Computed values

compound	system	method	remark	result
Zr at the Σ13 symmetric tilt grain boundary of bcc Mo with boundary plane (431) and tilt axis [1̄11]	areal solute density 1/1.01 nm⁻²	r²SCAN	not checked against measurements	solute energy at the most stable free-surface site on either side of the fracture, relative to substitutional solution in bulk Mo (negative = segregates) -1.08 eV
copper at the coincidence-lattice interface between Mo(110) and the N-terminated (0001̄) face of wurtzite-structure AlN	one solute atom per 0.84 nm², with AlN strained 1.4% and -0.6% to fit a 6:5 surface-cell match at 19.5° rotation	r²SCAN	not checked against measurements; an idealized interface, with no sites tried inside the AlN	fracture-surface segregation energy of a solute in Mo, from a bulk substitutional site to the Mo fracture surface, negative if bound -0.88 eV
Ge at the coincidence interface of Mo(110) with Si-terminated 3C-SiC(111)	one solute atom per 0.84 nm², matched at 6:5 surface cells, rotated by 19.5°, SiC strained by 2.3% and 0.2%	r²SCAN	not checked against measurements; an idealized interface, with no sites tried inside the SiC; includes a transfer of charge that parted faces wouldn't have	E_seg^FS, solute from a bulk substitutional site in Mo to the SiC fracture surface (negative = binding) -1.23 eV